When rhombohedral AuTcF<sub>6</sub> (R-3) is calculated with r2SCAN (remark: doubtful: two programs disagree under PBEsol), the average volume per atom is 14 Å3/atom.
When rhombohedral GaHf<sub>2</sub>C (R3m) (at 8 GPa) is calculated with r2SCAN, the average volume per atom is 15 Å3/atom.